BaMgAgGe2 in I-4m2 was studied in r2SCAN, where its SC transition temperature (mu star = 0.10) equals 0.00 K and its SC transition temperature (mu star = 0.16) equals 0.00 K.